Calculations on the reaction [C5H7O2]* + Ru(tmm)(CO)3 → [C5H7O2]Ru(tmm)(CO)2* + CO (Ru(tmm)(CO)3 = tricarbonyl(trimethylenemethane)ruthenium) at a full inhibitor layer of acetylacetone (enol) (bound by Hacac + OH* → C5H7O2* + H2O; 3.6 per nm²) on a-Al$_2$O$_3$ (7.2 OH/nm²) (1.11 nm² slab cell, gas phase at 10 Pa) with transition-state theory on optB88-vdW//r²SCAN+rVV10 (remark: not checked against measurements; an unconfirmed saddle; one patch of a glass that a learned potential made; the slab has a lower form; with estimated vibrations) yield an Arrhenius activation energy for reaction from the adsorbed state (250 °C) of 1.60 eV, a log10 k$_{fwd}$ (k$_{fwd}$ in s⁻¹, adsorbed reactant) at 250 °C of -3.4, a decadic logarithm of the reverse reaction rate constant, k in s⁻¹, at 250 °C of 10.1 and a log10 of the reaction probability at 250 °C of -15.1. Calculations on the reaction O-H* + MoO2Cl2 → O-MoO2Cl* + HCl at a full inhibitor layer of 2,2,6,6-tetramethyl-3,5-heptanedione (enol) (bound by Hthd + OH* → C11H19O2* + H2O; 1.4 per nm²) on a-SiO$_2$ (4.1 OH/nm²) (1.45 nm² slab cell, gas phase at 10 Pa) with transition-state theory on HSE06-D3(BJ)//r²SCAN+rVV10 (remark: not checked against measurements; one patch of a glass that a learned potential made; the reference layer relaxed to a lower form; the slab has a lower form; with estimated vibrations) yield an Arrhenius activation energy for reaction from the adsorbed state (400 °C) of 0.88 eV, a log10 k$_{fwd}$ (k$_{fwd}$ in s⁻¹, adsorbed reactant) at 400 °C of 6.7, a decadic logarithm of the reverse reaction rate constant, k in s⁻¹, at 400 °C of 10.1 and a log10 of the reaction probability at 400 °C of -5.6. Calculations on the reaction [C2H3O2]* + Hf(MeCp)2Me(OMe) → Me* + [C2H3O2]Hf(MeCp)2(OMe)* (Hf(MeCp)2Me(OMe) = methoxo(methyl)bis(methylcyclopentadienyl)hafnium) at a full inhibitor layer of acetic acid (bound by AcOH → C2H3O2* + ½ H2; 6.7 per nm²), less one molecule per cell, on bare Cu(111) (1.48 nm² cell, gas at 10 Pa) with transition-state theory on rev-vdW-DF2//r²SCAN+rVV10 (remark: not checked against measurements; an unconfirmed saddle; with estimated vibrations) yield an Arrhenius activation energy for reaction from the adsorbed state (250 °C) of 1.36 eV, a log10 k$_{fwd}$ (k$_{fwd}$ in s⁻¹, adsorbed reactant) at 250 °C of -1.6, a decadic logarithm of the reverse reaction rate constant, k in s⁻¹, at 250 °C of -4.3 and a log10 of the reaction probability at 250 °C of -15.8. Calculations on the reaction Hf(NEtMe)4 → C12H31HfN4* + H* (by C-H scission; Hf(NEtMe)4 = tetrakis(ethylmethylamido)hafnium) at a full inhibitor layer of bis(dimethylamino)dimethylsilane (bound by SiMe2(NMe2)2 → SiC4H12N* + C2H6N*; 1.3 per nm²) on bare W(110) (1.48 nm² cell, gas at 10 Pa) with transition-state theory on optB88-vdW//r²SCAN+rVV10 (remark: not checked against measurements; an unconfirmed saddle; with estimated vibrations) yield an Arrhenius activation energy for reaction from the adsorbed state (250 °C) of 1.63 eV, a log10 k$_{fwd}$ (k$_{fwd}$ in s⁻¹, adsorbed reactant) at 250 °C of -6.3 and a log10 of the reaction probability at 250 °C of -17.5. With transition-state theory on optB88-vdW//r²SCAN+rVV10, we obtain for the reaction N-H* + Ru(cymene)(chd) → N-Ru(cymene)(chd·H)* (Ru(cymene)(chd) = (1,3-cyclohexadiene)(p-cymene)ruthenium) at a full inhibitor layer of acetic acid (bound by AcOH + NH2* → C2H3O2* + NH3; 4.3 per nm²), less one molecule per cell, on amorphous Si3N4 with 4.3 NH2 and 4.3 NH per nm² (1.16 nm² cell, gas at 10 Pa) (remark: not checked against measurements; a spectator ligand has slipped on or left its metal; an unconfirmed saddle; its edge-sharing tetrahedra may be unusually reactive; one patch of a glass that a learned potential made; the slab has a lower form; with estimated vibrations) an Arrhenius activation energy for reaction from the adsorbed state (250 °C) of 2.07 eV, a log10 k$_{fwd}$ (k$_{fwd}$ in s⁻¹, adsorbed reactant) at 250 °C of -5.7, a decadic logarithm of the reverse reaction rate constant, k in s⁻¹, at 250 °C of 5.6 and a log₁₀ of the forward reaction rate per surface site (s⁻¹) at 250 °C, back reaction ignored of -8.9. Calculations on the reaction [C6H7N]* + MoCl5 → [C6H7N]·MoCl5 at a full inhibitor layer of aniline (bound by aniline → C6H6N* + H*; 1.7 per nm²) on bare a-HfO$_2$ (1.19 nm² slab cell, gas phase at 10 Pa) with transition-state theory on r²SCAN+rVV10 (remark: not checked against measurements; one patch of a glass that a learned potential made; with estimated vibrations) yield an Arrhenius activation energy for reaction from the adsorbed state (400 °C) of 1.53 eV, a log10 of the first-order pre-exponential factor for reaction of the adsorbed species in s⁻¹ at 400 °C of 13.2, a log10 k$_{fwd}$ (k$_{fwd}$ in s⁻¹, adsorbed reactant) at 400 °C of 1.7 and a log10 of the reaction probability at 400 °C of -6.5. With transition-state theory on rev-vdW-DF2//r²SCAN+rVV10, we obtain for the reaction AlMe2(OiPr) → AlMe(OiPr)* + Me* (AlMe2(OiPr) = isopropoxodimethylaluminium) at a full inhibitor layer of aniline (bound by aniline → C6H6N* + ½ H2; 1.9 per nm²) on Ru (0001), bare (1.57 nm² slab cell, gas phase at 10 Pa) (remark: not checked against measurements; with estimated vibrations) an Arrhenius activation energy for reaction from the adsorbed state (250 °C) of 0.67 eV, a log10 k$_{fwd}$ (k$_{fwd}$ in s⁻¹, adsorbed reactant) at 250 °C of 6.6, a decadic logarithm of the reverse reaction rate constant, k in s⁻¹, at 250 °C of 10.7 and a log₁₀ of the forward reaction rate per surface site (s⁻¹) at 250 °C, back reaction ignored of 4.3. Calculations on the reaction Ru(tmm)(CO)3 → Ru(tmm)(CO)2* + CO* (Ru(tmm)(CO)3 = tricarbonyl(trimethylenemethane)ruthenium) at a full inhibitor layer of N,N-dimethylaniline (bound by PhNMe2 → C8H10N* + ½ H2; 2.2 per nm²) on clean TiN(100) (1.78 nm² slab cell, gas phase at 10 Pa) with transition-state theory on rev-vdW-DF2//r²SCAN+rVV10 (remark: not checked against measurements; its electronic state is in doubt; with estimated vibrations) yield an Arrhenius activation energy for reaction from the adsorbed state (250 °C) of 2.08 eV, a log10 k$_{fwd}$ (k$_{fwd}$ in s⁻¹, adsorbed reactant) at 250 °C of -8.8 and a log₁₀ of the forward reaction rate per surface site (s⁻¹) at 250 °C, back reaction ignored of -18.5. With transition-state theory on rev-vdW-DF2//r²SCAN+rVV10, we obtain for the reaction SiH3Me → SiH2Me* + H* (opening one of the surface's Si-Si bonds; SiH3Me = methylsilane) on Si(100)-(2×1) with H-Si-Si-H surface dimers (one H per dimer atom) (1.18 nm² slab cell, gas phase at 10 Pa) (remark: this method missed its lab check on sticking probabilities) an Arrhenius activation energy for reaction from the adsorbed state (250 °C) of 2.12 eV, a log10 k$_{fwd}$ (k$_{fwd}$ in s⁻¹, adsorbed reactant) at 250 °C of -7.4, a decadic logarithm of the reverse reaction rate constant, k in s⁻¹, at 250 °C of -6.9 and a log10 of the reaction probability at 250 °C of -21.1. With transition-state theory on rev-vdW-DF2//r²SCAN+rVV10, we obtain for the reaction Mo(cht)(CO)3 → Mo(cht)(CO)2* + CO* (Mo(cht)(CO)3 = tricarbonyl(cycloheptatriene)molybdenum) at a full inhibitor layer of pyridine (bound by pyridine → C5H4N* + ½ H2; 4.6 per nm²) on Mo (110), bare (1.54 nm² slab cell, gas phase at 10 Pa) (remark: not checked against measurements; a spectator ligand has slipped on or left its metal; from a constrained structure, not a true saddle; the inhibitors move aside, over an unknown barrier; the top may be a constrained point on the way into the layer; with estimated vibrations) an Arrhenius activation energy for reaction from the adsorbed state (250 °C) of 3.16 eV, a log10 k$_{fwd}$ (k$_{fwd}$ in s⁻¹, adsorbed reactant) at 250 °C of -19.8, a decadic logarithm of the reverse reaction rate constant, k in s⁻¹, at 250 °C of -18.2 and a log10 of the reaction probability at 250 °C of -33.7. With transition-state theory on optB88-vdW//r²SCAN+rVV10, we obtain for the reaction O-H* + Ru(EtCp)2 → O-Ru(EtCp)* + EtCpH (Ru(EtCp)2 = bis(ethylcyclopentadienyl)ruthenium) at a full inhibitor layer of (dimethylamino)trimethylsilane (bound by SiMe3(NMe2) + H* → SiC3H9* + C2H7N; 2.5 per nm²) on native-oxide model for ruthenium consisting of a disordered RuO$_2$ layer on Ru(0001) with 3.8 OH per square nanometre (1.57 nm² slab cell, gas phase at 10 Pa) (remark: not checked against measurements; a lower path may exist; a surface atom is drawn up, over an unknown barrier; an unconfirmed saddle; its electronic state is in doubt; one patch of a glass that a learned potential made; with estimated vibrations) an Arrhenius activation energy for reaction from the adsorbed state (250 °C) of 3.11 eV, a log10 k$_{fwd}$ (k$_{fwd}$ in s⁻¹, adsorbed reactant) at 250 °C of -17.4, a decadic logarithm of the reverse reaction rate constant, k in s⁻¹, at 250 °C of 5.4 and a log10 of the reaction probability at 250 °C of -27.6. Calculations on the reaction O-H* + MoCl5 → O-MoCl4* + HCl at a full inhibitor layer of (dimethylamino)trimethylsilane (bound by SiMe3(NMe2) + H* → SiC3H9* + C2H7N; 2.7 per nm²), less one molecule per cell, on amorphous WO$_3$, OH coverage 4.1 nm⁻² (native WOx model) (1.46 nm² slab cell, gas phase at 10 Pa) with transition-state theory on HSE06-D3(BJ)//r²SCAN+rVV10 (remark: not checked against measurements; from a constrained structure, not a true saddle; its electronic state is in doubt; may be too low, as electrons probably enter the slab's coarsely sampled conduction band; one patch of a glass that a learned potential made; with estimated vibrations) yield an Arrhenius activation energy for reaction from the adsorbed state (400 °C) of 1.64 eV, a log10 k$_{fwd}$ (k$_{fwd}$ in s⁻¹, adsorbed reactant) at 400 °C of 1.0 and a log10 of the reaction probability at 400 °C of -9.5. Calculations on the reaction HfCl4 → HfCl3* + Cl* on H-covered Co(0001) (1 ML, fcc sites) (0.84 nm² slab cell, gas phase at 10 Pa) with transition-state theory on rev-vdW-DF2//r²SCAN+rVV10 (remark: this method missed its lab check on sticking probabilities; a higher saddle may lie on the way; another reaction may be faster) yield an Arrhenius activation energy for reaction from the adsorbed state (250 °C) of 0.87 eV, a log10 k$_{fwd}$ (k$_{fwd}$ in s⁻¹, adsorbed reactant) at 250 °C of 3.0, a decadic logarithm of the reverse reaction rate constant, k in s⁻¹, at 250 °C of 12.1 and a log₁₀ of the forward reaction rate per surface site (s⁻¹) at 250 °C, back reaction ignored of -6.2. With transition-state theory on optB88-vdW//r²SCAN+rVV10, we obtain for the reaction O-H* + HfCl4 → O-HfCl3* + HCl on amorphous MoO$_3$ with 4.1 × 10¹⁴ OH/cm² (model of Mo native oxide) (1.46 nm² slab cell, gas phase at 10 Pa) (remark: r2SCAN+rVV10 missed its lab check on sticking probabilities; one patch of a glass that a learned potential made) an Arrhenius activation energy for reaction from the adsorbed state (250 °C) of 0.31 eV, a log10 k$_{fwd}$ (k$_{fwd}$ in s⁻¹, adsorbed reactant) at 250 °C of 9.6, a decadic logarithm of the reverse reaction rate constant, k in s⁻¹, at 250 °C of 11.3 and a log10 of the reaction probability at 250 °C of 0.0. With transition-state theory on ωB97M-V//r²SCAN+rVV10, we obtain for the reaction Ge-H* + SiH4 → Ge-SiH3* + H2 on Si0.5Ge0.5(100)-(2×1), with one H on each dimer atom (1.22 nm² cell, gas at 10 Pa) (remark: r2SCAN+rVV10 missed its lab check on sticking probabilities; one random arrangement of the alloy) an Arrhenius activation energy for reaction from the adsorbed state (250 °C) of 2.34 eV, a log10 k$_{fwd}$ (k$_{fwd}$ in s⁻¹, adsorbed reactant) at 250 °C of -10.6, a decadic logarithm of the reverse reaction rate constant, k in s⁻¹, at 250 °C of -13.1 and a log10 of the reaction probability at 250 °C of -22.7.